| Formula | Space group | Case | Theory | Result |
|---|---|---|---|---|
| CsK₂Au₃Sb₂ | R3̄m, #166 | - | r²SCAN | lattice parameter a 6.419 angstrom; length of lattice vector c 21.90 angstrom |
| ScAlN2 | P2/m | Zn substituting for Al (site 1 of 3), 1 in 8 | r²SCAN | lattice parameter a 5.274 angstrom; b-axis lattice constant 3.050 angstrom; length of lattice vector c 10.11 angstrom; mean distance between the dopant and its 6 nearest neighbours 2.227 angstrom; per-atom volume change ΔV/V0 1.114 % |
| CuPSe | Pnma, #62 | point defect Ni_Cu, 1 in 8 | r²SCAN | lattice parameter a 11.49 angstrom; b-axis lattice constant 3.685 angstrom; length of lattice vector c 5.423 angstrom; mean distance between the dopant and its 4 nearest neighbours 2.255 angstrom; per-atom volume change ΔV/V0 -1.035 % |
| TiSn₂PtS₈ | P3̄m1, #164 | point defect Bi_Sn, 1 in 6 | r²SCAN+D3(BJ) | lattice parameter a 3.591 angstrom; length of lattice vector c 22.79 angstrom; mean distance between the dopant and its 6 nearest neighbours 2.680 angstrom; per-atom volume change ΔV/V0 0.970 % |